DFT results

Task: estimate the MS-B86bl result for W substituting for Pu in PuZn2 (space group Fd-3m) (1 in 8).
Answer: density of electronic states g(E) within roughly 0.4 eV on either side of the Fermi level 1.585 states/eV per atom, electron spin polarization in an energy window around E_F 61.92 %, total spin magnetic moment of the cell 38.51 μ_B and maximum local spin moment 5.318 μ_B

Task: estimate the DFT-LDA result for Y5Sn3 (space group I4/mcm).
Answer: density of electronic states g(E) within roughly 0.4 eV on either side of the Fermi level 1.060 states/eV per atom

Q: What does LAK give for VO2 (space group C2/m)?
A: The density of electronic states g(E) within roughly 0.4 eV on either side of the Fermi level is 0.356 states/eV per atom, the electron spin polarization in an energy window around E_F is 99.92 % and the maximum local spin moment is 1.436 μ_B.

Task: estimate the r²SCAN+SOC result for Br at the Cl position in Rb2TcCl6 (space group Fm-3m) (1 in 24).
Answer: density of electronic states g(E) within roughly 0.4 eV on either side of the Fermi level 0.842 states/eV per atom